First-principles data

| compound | space group | system | theory | ω at 50% κph accumulation [1/cm] | ω at 90% κph accumulation [1/cm] |
|---|---|---|---|---|---|
| O13P4Y2 | C222_1 | temp. 300 K | r2SCAN meta-GGA | 50 | 190 |